crystal; symmetry; method; avg. NN distance at the Nb site (7 neighbors) [Å]
Zr3NbSi4; Pm; r2SCAN; 2.723